Simulation summary

With DFT (LDA), we obtain for Al$_3$IrHf$_2$ in P6$_3$/mmc, no. 194 a density of states within about 0.4 eV of the Fermi level of 0.832 states/eV per atom. Calculations on a Se substitutional on S (3-fold site) in ZrCu$_2$Tl$_2$S$_4$ in P-1, no. 2 (1 in 12) with DD-r²SCANH yield a calculated widest gap near the Fermi level of 0.967 eV and a calculated gap between filled and empty levels of 0.967 eV. Calculations on PbCs$_2$SbH in P2$_1$/m, no. 11 with PET-MAD-S 1.6 (machine-learned potential) yield a lowest optical phonon at the zone centre (negative if imaginary) of 26.94 cm⁻¹. Calculations on the (100) surface of VCo5 in Cmmm (8.7 Å film) with DFT-PBEsol (remark: doubtful) yield a net moment of 0.89 μB per atom. With DFT (r2SCAN), we obtain for the (10-10) facet of Al$_3$AuSc$_2$ in P6$_3$/mmc, no. 194 (9.3 Å film) a density of states within about 0.2 eV of the Fermi level of 0.824 states/eV per atom. Calculations on a neutral Cs vacancy (next to 6 F) in Cs4HF3 in Pm-3m (32-atom cell, from the pure elements) with PET-OMat-S (machine-learned potential) yield a defect formation energy of 2.36 eV. With r²SCAN+D3(BJ), we obtain for a Ta substitutional on In in indium(III) antimonide (1 in 16) a calculated gap between filled and empty levels of 0.124 eV. With r²SCAN+SOC, we obtain for the (110) facet of Zn$_8$Pd in I4/mmm, no. 139 (11.5 Å film) a work function of 4.39 eV. Calculations on a neutral H interstitial in LaYPd2 in P4/mmm (32-atom cell) with vdW-DF2 yield a density of states within about 0.4 eV of the Fermi level of 0.815 states/eV per atom. Calculations on the (100) facet of HgMgS$_2$ in Pna2$_1$, no. 33 (10.6 Å film) with hybrid DFT (HSE06) yield a surface energy of 0.36 J/m². Calculations on Cd$_5$ZnO$_6$ in P31m, no. 157 with CHGNet 0.3.0 (machine-learned potential) yield a shear modulus (Hill average) of 21.16 GPa, a Young's modulus (Hill average) of 58.76 GPa, an energy of mixing from ZnO and CdO in the P63mc structure of 4.083 meV/atom, a Poisson's ratio (Hill average) of 0.389, a longitudinal speed of sound in a polycrystal of 4.334 km/s and a transverse speed of sound in a polycrystal of 1.849 km/s. Calculations on a neutral Ge vacancy in PtSnGe in F-43m, no. 216 (24-atom cell) with AM05 yield a density of states within about 0.4 eV of the Fermi level of 0.365 states/eV per atom. With MS2, we obtain for a N substitutional on O (site 3 of 4) in FeLa$_3$O$_6$ in Cmc2$_1$, no. 36 (8.33% N) a net spin moment of the cell of 3 μB and a largest spin moment on one atom of 1.411 μB. Calculations on Zn substituting for Ni in CoNi2Sn4 in R-3m (1 in 8) with MACE-MPA-0 (machine-learned potential) yield a substitution energy of 0.54 eV. Calculations on NiIrSi in P4/nmm, no. 129 with PET-OMat-S (machine-learned potential) yield a lowest optical phonon at the zone centre (negative if imaginary) of 95.12 cm⁻¹. Calculations on a Cl substitutional on Se (site 4 of 4) in HgBaSe$_2$ in Pmc2$_1$, no. 26 (1 in 16) with r²SCAN+D3(BJ) (remark: doubtful) yield a net spin moment of the cell of 0.333 μB and a largest spin moment on one atom of 0.052 μB. Calculations on a F substitutional on C (next to 6 Zr) in TiZr$_5$C$_6$ in P-1, no. 2 (1 in 18) with DFT-PBEsol (remark: doubtful: it relaxed to a cell whose proportions differ from the given one's by over 8%) yield a density of states within about 0.4 eV of the Fermi level of 0.195 states/eV per atom. With r²SCAN+SOC, we obtain for Pt$_3$S$_3$TeSe$_2$ in Cm, no. 8 a density of states within about 0.4 eV of the Fermi level of 0.167 states/eV per atom. Calculations on neutral interstitial Cl in Cu$_2$CsCl$_2$I in P2$_1$/m, no. 11 (24-atom cell) with DFT-PBEsol (remark: doubtful) yield a net spin moment of the cell of 0.330 μB and a largest spin moment on one atom of 0.062 μB. With r²SCAN+SOC, we obtain for a W substitutional on Nb in NbTaN in P-3m1, no. 164 (1 in 8) a density of states within about 0.4 eV of the Fermi level of 0.439 states/eV per atom. Calculations on In$_2$Ag$_2$GeO$_6$ in C2/m, no. 12 with WC yield an energy of formation of -1.18 eV per atom. With MEAM (force field), we obtain for AlFe$_2$ in I4$_1$/amd, no. 141 (remark: doubtful: the cell is unstable against strain in DFT) an elastic constant C44 of 56.99 GPa and a Poisson's ratio (Hill average) of 0.381. Calculations on Ni$_2$PtFe$_2$Mn in Pmmm, no. 47 with DFT (r2SCAN) yield a density of states within about 0.4 eV of the Fermi level of 0.577 states/eV per atom and a largest spin moment on one atom of 3.798 μB. Calculations on Sn2Pt2SSe7 in Cm with TASK yield a mean electron mass of 0.54 electron masses. With HSE12s, we obtain for Ir$_3$MoZr$_4$ in I4/mmm, no. 139 a density of states within about 0.4 eV of the Fermi level of 0.328 states/eV per atom. With PET-OMAD-S (machine-learned potential), we obtain for the (110) facet of Ru$_4$Nb$_3$Ta in P4/mmm, no. 123 (4.3 Å film) a surface energy of 2.25 J/m². Calculations on Ni substituting for Pd (site 1 of 3) in La2Pd4Ga3Al in C222 (1 in 12) with DFT (r2SCAN) yield a lattice constant a of 6.036 Å, a lattice constant b of 6.418 Å, a lattice constant c of 10.04 Å, a mean distance from the doped site to its 4 nearest neighbours of 2.403 Å and a change in volume per atom of -0.857 %. With r²SCAN+D3(BJ)-ATM, we obtain for a two-dimensional crystal of Nb$_2$Se$_3$ a density of states within about 0.4 eV of the Fermi level of 0.384 states/eV per atom. With DFT (LDA), we obtain for a Ge substitutional on Al (4-fold site) in brownmillerite-type C2A (1 in 8) (remark: doubtful: it includes the strain energy of another functional's geometry) a substitution energy of 5.15 eV. Calculations on a Ge substitutional on S in hawleyite (cadmium(II) sulfide) (1 in 16) with DFT-PBEsol yield a net spin moment of the cell of 2 μB and a largest spin moment on one atom of 0.245 μB. Calculations on TaNaOCl$_4$ in C2/m, no. 12 with HSE06+D3 yield a calculated band gap of 4.18 eV. With hybrid DFT (HSE06), we obtain for a neutral S vacancy in CsFeS2O8 in P-3 (36-atom cell, from the pure elements) (remark: not the ground state) a defect formation energy of 9.87 eV.